Calculated properties

SevenNet-0 (machine-learned potential) predicts that CdZn2S2Se (Imm2) has a volume of 23 Å³/atom.